formula, symmetry, method, remark, result
PdAu2Sn4, "R-3m, #166", r²SCAN, -, imaginary part of the interband dielectric function at 3 eV 10; imaginary part of the interband dielectric function at 5 eV 5.0
ScCu2AgGa2, "P-3m1, #164", r²SCAN, -, K0 106 GPa
Ta5Mo4, "P-3m1, #164", r²SCAN, "metallic, and in good metals electrons carry most of the heat", Pugh's ratio B/G 3.52; longitudinal acoustic velocity 4.77 km s⁻¹; shear wave velocity 2.16 km s⁻¹; Debye sound velocity vD 2.44 km s⁻¹; Debye temp. 284 K; minimum lattice contribution to the thermal conductivity 0.77 W/(m·K)
Na3Cr3MoO8, "C2/m, #12", r2SCAN+U, -, density of states effective mass for electrons 4.7 m_0; effective density of states in the conduction band at 300 K 2.5e+20 cm⁻³; energy offset of the next same-spin conduction band 0.87 eV; hole effective mass mh* 20 m_0; effective hole mass for density of states calculations 17 m_0; effective valence band density of states (300 K) 1.8e+21 cm⁻³
Nb2CoIrSn2, "Pm, #6", r²SCAN, -, CBM effective mass 0.31 m_0
Y4Ni3Bi8, "P-4m2, #115", r2SCAN+rVV10, -, formation enthalpy -0.57 eV per atom
Ba5In2Bi, "I4/mcm, #140", r²SCAN, -, dNN(In–In) 2.92 Å; distance between the nearest barium and indium atoms 3.64 Å; distance between the nearest barium and bismuth atoms 3.84 Å
VFeCoSn, "F-43m, #216", r²SCAN, -, "ħω_p (intraband, unscreened) 2.70 eV; lowest plasmon energy 19.31 eV; localized surface plasmon resonance quality factor −ε1/ε2 at 633 nm 0.00; αs (opaque sample) 43 %; visible light transmittance of a 10 nm film 20 %; interband ε2 averaged over 800–2500 nm 35"
FeRh4Pt, P4/mmm, r²SCAN, -, g(EF) 1.06 per eV per atom
Pt2Au13, "P-1, #2", r²SCAN, -, g(EF) 0.28 per eV per atom
NdRh2Ge2, "I4/mmm, #139", r²SCAN, -, width of the hyperbolic frequency range 0.00 eV; interband ε2 averaged over 800–2500 nm 30
NiPd6Pt2, "C2/m, #12", r²SCAN, -, bulk resistivity times mean free path along the axis where the product is largest 10.5 ×10⁻¹⁶ Ω m²; degree of transport spin polarisation 19 %